{"compound": "Mg5ZnO6", "space_group": "P2/m, No. 10", "system": "-3.6% [001] uniaxial strain", "method": "rigid-ion Morse (force field)", "total energy per atom referenced to zero strain [meV/atom]": 10.07, "uniaxial stress (tension positive) [GPa]": -9.269}